Computed values

RbIF8 in P4/nmm by r2SCAN shifted to the HSE06 gap → lowest photon energy with direct absorption coefficient α_dir ≥ 1 μm⁻¹ 4.77 eV, calculated absorption threshold measured from the band-gap energy 0.81 eV, lowest photon energy with direct absorption coefficient α_dir ≥ 10 μm⁻¹ 5.12 eV, absorption coefficient at 589 nm from direct transitions 0.00 per μm, limiting efficiency of a 0.5-micrometre-thick solar cell based on the direct absorption spectrum 0.0 %
C6H7BrO4 in P-1 by r2SCAN+rVV10 shifted to the HSE06 gap → lowest photon energy with direct absorption coefficient α_dir ≥ 1 μm⁻¹ 5.84 eV, calculated absorption threshold measured from the band-gap energy 0.15 eV, lowest photon energy with direct absorption coefficient α_dir ≥ 10 μm⁻¹ 6.04 eV, absorption coefficient at 589 nm from direct transitions 0.00 per μm, limiting efficiency of a 0.5-micrometre-thick solar cell based on the direct absorption spectrum 0.0 %
C13H18N4O2 in P-1, #2 by r2SCAN+rVV10 shifted to the HSE06 gap → lowest photon energy with direct absorption coefficient α_dir ≥ 1 μm⁻¹ 4.85 eV, calculated absorption threshold measured from the band-gap energy 0.01 eV, lowest photon energy with direct absorption coefficient α_dir ≥ 10 μm⁻¹ 4.87 eV, absorption coefficient at 589 nm from direct transitions 0.00 per μm, limiting efficiency of a 0.5-micrometre-thick solar cell based on the direct absorption spectrum 0.0 %
Sm4Si2O7Se3 in I4_1/amd, #141 by r2SCAN shifted to the HSE06 gap (remark: 4f levels left out) → lowest photon energy with direct absorption coefficient α_dir ≥ 1 μm⁻¹ 3.41 eV, calculated absorption threshold measured from the band-gap energy 0.16 eV, lowest photon energy with direct absorption coefficient α_dir ≥ 10 μm⁻¹ 3.77 eV, absorption coefficient at 589 nm from direct transitions 0.00 per μm, limiting efficiency of a 0.5-micrometre-thick solar cell based on the direct absorption spectrum 1.6 %
Sn2ZnNa2S6 in Fdd2, #43 by r2SCAN+rVV10 shifted to the HSE06 gap → lowest photon energy with direct absorption coefficient α_dir ≥ 1 μm⁻¹ 2.89 eV, calculated absorption threshold measured from the band-gap energy 0.06 eV, lowest photon energy with direct absorption coefficient α_dir ≥ 10 μm⁻¹ 3.65 eV, absorption coefficient at 589 nm from direct transitions 0.00 per μm, limiting efficiency of a 0.5-micrometre-thick solar cell based on the direct absorption spectrum 5.8 %
TiLiP2O7 in P2_1, #4 by r2SCAN+U shifted to the HSE06 gap → lowest photon energy with direct absorption coefficient α_dir ≥ 1 μm⁻¹ 3.41 eV, calculated absorption threshold measured from the band-gap energy 0.23 eV, lowest photon energy with direct absorption coefficient α_dir ≥ 10 μm⁻¹ 5.95 eV, absorption coefficient at 589 nm from direct transitions 0.00 per μm, limiting efficiency of a 0.5-micrometre-thick solar cell based on the direct absorption spectrum 0.8 %
Re2CaO8 in P-3m1, #164 by r2SCAN+rVV10 shifted to the HSE06 gap → lowest photon energy with direct absorption coefficient α_dir ≥ 1 μm⁻¹ 5.52 eV, calculated absorption threshold measured from the band-gap energy 0.06 eV, lowest photon energy with direct absorption coefficient α_dir ≥ 10 μm⁻¹ 5.61 eV, absorption coefficient at 589 nm from direct transitions 0.00 per μm, limiting efficiency of a 0.5-micrometre-thick solar cell based on the direct absorption spectrum 0.0 %
C15H12ClFN2O5 in P-1 by r2SCAN+rVV10 shifted to the HSE06 gap → lowest photon energy with direct absorption coefficient α_dir ≥ 1 μm⁻¹ 3.09 eV, calculated absorption threshold measured from the band-gap energy 0.00 eV, lowest photon energy with direct absorption coefficient α_dir ≥ 10 μm⁻¹ 3.11 eV, absorption coefficient at 589 nm from direct transitions 0.00 per μm, limiting efficiency of a 0.5-micrometre-thick solar cell based on the direct absorption spectrum 2.6 %
BaCO3 in R3m, #160 by r2SCAN shifted to the HSE06 gap → lowest photon energy with direct absorption coefficient α_dir ≥ 1 μm⁻¹ 7.12 eV, calculated absorption threshold measured from the band-gap energy 0.70 eV, lowest photon energy with direct absorption coefficient α_dir ≥ 10 μm⁻¹ 7.89 eV, absorption coefficient at 589 nm from direct transitions 0.00 per μm, limiting efficiency of a 0.5-micrometre-thick solar cell based on the direct absorption spectrum 0.0 %
C7H4BrN in P21/c by r2SCAN+rVV10 shifted to the HSE06 gap → lowest photon energy with direct absorption coefficient α_dir ≥ 1 μm⁻¹ 4.57 eV, calculated absorption threshold measured from the band-gap energy 0.08 eV, lowest photon energy with direct absorption coefficient α_dir ≥ 10 μm⁻¹ 4.66 eV, absorption coefficient at 589 nm from direct transitions 0.00 per μm, limiting efficiency of a 0.5-micrometre-thick solar cell based on the direct absorption spectrum 0.0 %
Sr2BaCs3Br9 in P-3m1, #164 by r2SCAN+rVV10 shifted to the HSE06 gap → lowest photon energy with direct absorption coefficient α_dir ≥ 1 μm⁻¹ 5.58 eV, calculated absorption threshold measured from the band-gap energy 0.25 eV, lowest photon energy with direct absorption coefficient α_dir ≥ 10 μm⁻¹ 6.38 eV, absorption coefficient at 589 nm from direct transitions 0.00 per μm, limiting efficiency of a 0.5-micrometre-thick solar cell based on the direct absorption spectrum 0.0 %
Mn3Cs2Te4 in Ibam, #72 by r2SCAN+rVV10 shifted to the HSE06 gap → lowest photon energy with direct absorption coefficient α_dir ≥ 1 μm⁻¹ 2.97 eV, calculated absorption threshold measured from the band-gap energy 0.15 eV, lowest photon energy with direct absorption coefficient α_dir ≥ 10 μm⁻¹ 3.37 eV, absorption coefficient at 589 nm from direct transitions 0.00 per μm, limiting efficiency of a 0.5-micrometre-thick solar cell based on the direct absorption spectrum 4.8 %